Computed values

derived from Berry phases under strain for piezoelectricity (r2SCAN+U, with HSE06's ε∞) run on MgNiP₂O₇ (C2) finished: thin-film sensor figure of merit (FOM) under substrate clamping = 5.5 GV/m